Simulation summary

| Crystal | Case | Theory | Remark | Result |
|---|---|---|---|---|
| TS for inward diffusion of S at Si-terminated NbSi2(10-12) | 1.0 S atoms/nm², between its most stable site on the surface and that up to 2.15 Å deep | rev-vdW-DF2 | the saddle leads to a state with a displaced host atom | z(S) − z(top atoms of clean surface) -2.18 Å; distance from the sulfur atom to its nearest silicon neighbor 2.26 Å; distance from the sulfur atom to its nearest niobium neighbor 2.30 Å; S Bader charge -1.32 e |
| subsurface S_i in Nb(110) | 1.6 S atoms/nm², most stable site 2.15 to 4.3 Å deep | rev-vdW-DF2 | - | z(S) − z(top atoms of clean surface) -3.32 Å; distance from the sulfur atom to its nearest niobium neighbor 2.26 Å; S Bader charge -1.43 e |